We ran DD-PBE0 on HSE06 geometries on interstitial C next to interstitial H in 4H-SiC (space group P63mc) (4H polytype, charge 0, spin 1/2, about Cs symmetry, nucleus: C with 1 C at 1.40 Å and 2 Si at 1.77 to 1.78 Å, part of the defect and with the most spin) and found that its isotropic ¹³C hyperfine coupling constant is 39.4 MHz, its ¹³C anisotropic hyperfine parameter b (A∥ = a + 2b) is 53.8 MHz and its atomic spin population (Voronoi partitioning) is 0.570 electrons.